{"compound": "monoclinic CsRh3S5", "space_group": "C2/m", "method": "r2SCAN shifted to the HSE06 gap", "refractive index at 589 nm (nearly perpendicular to the bc plane)": 4.19, "refractive index at 589 nm (at 5° from c)": 4.64, "refractive index at 589 nm (along b)": 5.31}
{"compound": "triclinic Cu3GaV4O14", "space_group": "P1", "method": "r2SCAN+U", "mean Bader basin volume (Cu) [Å³]": 11.1, "mean Bader basin volume (Ga) [Å³]": 8.1, "mean Bader basin volume (V) [Å³]": 7.5, "mean Bader basin volume (O) [Å³]": 15.4}